DFT results

barium fluorogermanate (R-3), (14-50) slab, top layer F (out of BaGeF2), then half a plane of F, half a plane of F, BaGeF (out of BaGeF2) and 2 F, from the bulk band edges
functional: r2SCAN meta-GGA
conduction band minimum below the vacuum level: 2.55 eV

K4Ge(P2S6)2 (C2/c), (001) slab, top layer KS, then 2 S, from the bulk band edges
functional: r2SCAN+rVV10
conduction band minimum below the vacuum level: 3.18 eV

BaVO3Cl (Pnma), (001) slab, top layer O, then BaO2, from the bulk band edges
functional: r2SCAN meta-GGA
conduction band minimum below the vacuum level: 4.65 eV

Ag2CdGeTeSe3 (Cm), (110) slab, top layer half a plane of Se, then Cd, from the bulk band edges
functional: HSE06 hybrid DFT
conduction band minimum below the vacuum level: 4.95 eV

InS (R3m), (0001) surface, ending in S over In, from the bulk band edges
functional: r2SCAN+rVV10
conduction band minimum below the vacuum level: 4.80 eV

CaLa2MoO6 (P21/c), (010) surface, ending in O over O and LaO, from the bulk band edges
functional: r2SCAN+U
conduction band minimum below the vacuum level: 2.51 eV

orthorhombic bismuth(III) fluoride, (001) slab, top layer F (out of 3 F), then 2 F (out of 3 F) and Bi, from the bulk band edges
functional: r2SCAN meta-GGA
conduction band minimum below the vacuum level: 2.93 eV

Ba2Mg2P3 (C2/m), (001) slab, top layer P, then Mg and Ba, from the bulk band edges
functional: HSE06 hybrid DFT
conduction band minimum below the vacuum level: 3.80 eV

La2Te4O11 (C2/c), (001) slab, top layer half a plane of O, then Te, from the bulk band edges
functional: r2SCAN meta-GGA
conduction band minimum below the vacuum level: 1.89 eV

Zr3GeO8 (I-42m), (112) slab, top layer O, then O and 2 O, from the bulk band edges
functional: HSE06 hybrid DFT
conduction band minimum below the vacuum level: 2.43 eV

Cs2GeSe3 (C2/m), (11-1) slab, top layer Cs, then Se, from the bulk band edges
functional: r2SCAN+rVV10
conduction band minimum below the vacuum level: 2.41 eV

CuZn2AlSe4 (I-42m), (001) slab, top layer half a plane of Zn, then 2 Se, from the bulk band edges
functional: HSE06 hybrid DFT
conduction band minimum below the vacuum level: 3.42 eV

SrCoF5 (C2/c), (11-2) surface, ending in F over F, F and Sr, from the bulk band edges
functional: r2SCAN+U
conduction band minimum below the vacuum level: 5.99 eV

Mg2SnGeN4 (Pmn21), (010) surface, ending in Mg2N2 over SnGeN, from the bulk band edges
functional: HSE06 hybrid DFT
conduction band minimum below the vacuum level: 2.79 eV

CuZn2GaTe4 (I-42m), (001) slab, top layer half a plane of Zn, then 2 Te, from the bulk band edges
functional: r2SCAN+rVV10
conduction band minimum below the vacuum level: 3.59 eV

KNa2BN2 (I4/mmm), (110) slab, top layer half a plane of Na, then KBN2, from the bulk band edges
functional: HSE06 hybrid DFT
conduction band minimum below the vacuum level: -0.76 eV

BaSbSe2F (P-1), (011) slab, top layer Ba, then Se, from the bulk band edges
functional: HSE06 hybrid DFT
conduction band minimum below the vacuum level: 3.36 eV

Ba8HfTi7O24 (I4mm), (100) slab, top layer Ba8O8, then HfTi7O16, from the bulk band edges
functional: r2SCAN meta-GGA
conduction band minimum below the vacuum level: 0.80 eV

Cu2HgSiTe2Se2 (C2), (001) slab, top layer half a plane of Hg, then Te, from the bulk band edges
functional: HSE06 hybrid DFT
conduction band minimum below the vacuum level: 4.17 eV

NiAs-type BaO (P63/mmc), (10-10) surface, ending in Ba over 2 O, from the bulk band edges
functional: r2SCAN meta-GGA
conduction band minimum below the vacuum level: -1.07 eV
experiment: BaO (Fm-3m): electron affinity 0.6 eV (approximate, oxide cathode, photoemission and absorption thresholds)

C4H14Br4N2Pb (P-1), (001) slab, top layer 2 Br, then 2 Pb, 2 Br, 2 H, 2 H and N, from the bulk band edges
functional: HSE06 hybrid DFT
conduction band minimum below the vacuum level: 3.14 eV

Nd3UO6Cl3 (P63/m), (11-20) surface, ending in Cl over Cl, half a plane of Nd, 2 O and Nd, from the bulk band edges
functional: HSE06 hybrid DFT
remark: 4f levels left out
conduction band minimum below the vacuum level: 3.84 eV

Fe2O2(TeO3) (P21/c), (100) surface, ending in O over Te, from the bulk band edges
functional: r2SCAN+U
conduction band minimum below the vacuum level: 3.78 eV

Sr2VO4Cl (Pbcm), (100) slab, top layer Cl, then Sr, from the bulk band edges
functional: HSE06 hybrid DFT
conduction band minimum below the vacuum level: 2.35 eV